Computed values

gold (Au) [Fm3̄m, no. 225], (311) slab, film thickness 13.8 Å by EAM (force field) -> γ_surf 0.96 J/m^2; vs experiment: Au (fcc, Fm-3m): mean surface energy 1.4 J/m²
YNi2Ge2 [I4/mmm] by MACE-MPA-0 (machine-learned potential) -> average volume per atom 16.3 Å³/atom
Pd2In2Bi [P3m1] by DFT (r2SCAN) -> average DOS within approximately ±0.4 eV of the Fermi level 0.404 states/eV per atom
A7 antimony, substitutional Pb atom, substitution level 1/32 by DFT (PBEsol) -> lattice constant a 4.315 Å, unit-cell edge length c 11.14 Å, average distance from the dopant site to its 6 nearest neighbors 3.139 Å, volumetric strain based on volume per atom -0.131 %
TaWO₄ [Cmmm, no. 65] by DFT (r2SCAN) -> average DOS within approximately ±0.4 eV of the Fermi level 0.402 states/eV per atom
(100) Cu₂CoO₃ surface [Pmmn, no. 59], film thickness 7.6 Å by DFT (PBE) (remark: not the ground state) -> average nearest-neighbor distance 1.861 Å, film thickness t from the outermost nuclear positions 5.899 Å, minimum distance between any two atoms 1.794 Å
Ba2OS [R-3m], neutral Ba vacancy, 28-atom cell, from the pure elements by DFT (PBEsol) -> E_form 6.33 eV
sodium arsenide (Na₃As) [P6₃/mmc, no. 194], neutral H in an interstitial position, Na-rich case, periodic cell with 24 atoms by rSCAN (remark: doubtful: it includes the strain energy of another functional's geometry) -> E_form 1.00 eV
NbVO₅ [Cc, no. 9] by DFT (PBEsol) -> compression modulus 112 GPa
Sc₄MgZnS₈ [F4̄3m, no. 216] by DFT (PBEsol) -> formation energy -1.72 eV atom⁻¹
MgZn₃O₄ [Pm3̄m, no. 221] by rigid-ion Morse (force field) -> enthalpy of mixing ΔH_mix from the Fm3̄m end members ZnO and MgO 2.578 meV per atom
RbBS₃ [P2₁/c, no. 14] by DFT (PBEsol) -> electron band mass 1.58 m_0